DFT results

Σ7 twist (111) grain boundary in Cu with its roomy atom taken out, in a 2-fold cell
functional: PET-MAD (a learned potential, grain ang: 20, relaxed ang: 15)
segregation energy per defect: -0.478 eV
boundary energy: 0.496 J/m²
excess volume: 0.208 Å

a Σ5(210) grain boundary in Cu with C in hole 1 and C in hole 2, in a 2-fold cell
functional: PET-MAD (a learned potential)
segregation energy per defect: -1.18 eV
boundary energy: -0.35 J/m²
excess volume: 0.828 Å

Σ5(310) grain boundary in Mo with C in hole 1 and C in hole 2 and C for its roomy atom
functional: PET-MAD (a learned potential)
segregation energy per defect: -1.45 eV
excess volume: 1.06 Å

second structural variant of the Σ3(112) Cu boundary decorated with O in interstitial position 1
functional: PET-MAD (a learned potential)
segregation energy per defect: -0.678 eV
boundary energy: 0.698 J/m²
excess volume: 0.373 Å

second form of the Σ = 27 (115) CSL boundary in copper with sulfur inserted in cavity no. 3
functional: PET-MAD (a learned potential)
segregation energy per defect: -0.186 eV
boundary energy: 0.62 J/m²
excess volume: 1.13 Å

Mo Σ3(112) GB with interstitial S at site 1
functional: PET-MAD (a learned potential)
segregation energy per defect: -1.23 eV
excess volume: 1.06 Å

(11-22) grain boundary in Ru with interstitial C at site 1 and substitutional C at the tight site
functional: PET-MAD (a learned potential)
segregation energy per defect: 0.36 eV
boundary energy: 1.02 J/m²
excess volume: 0.847 Å

(20-23) GB in Ru (configuration 2) with the Ru atom at the expanded site removed
functional: PET-MAD (a learned potential)
segregation energy per defect: 0.197 eV
boundary energy: 2.97 J/m²
excess volume: 0.619 Å

Ru (10-11) GB + O interstitial (site #3)
functional: r²SCAN
segregation energy per defect: -0.63 eV
boundary energy: -0.194 J/m²
excess volume: 0.630 Å
specific resistance: 0.6641 fΩ m²

Mo Σ3(112) GB with C (site 1) and S (site 2) interstitials in a 3× supercell
functional: PET-MAD (a learned potential)
segregation energy per defect: -0.352 eV
boundary energy: 0.276 J/m²
excess volume: 0.562 Å